First-principles data

| Formula | Symmetry | Case | Theory | Electron band mass [m_0] |
|---|---|---|---|---|
| SnSi$_3$C$_4$ | Amm2 | +1.6% uniaxial strain along [100] | PBEsol | 0.29 |
| Sr$_3$HfTi$_2$O$_9$ | P4/mmm | - | PBE | 0.66 |
| BaB$_2$S$_4$ | Cc | -1.2% biaxial strain in the (100) plane | RPBE | 1.23 |
| Ga2Al5P2As5 | R3m | - | PBE | 0.09 |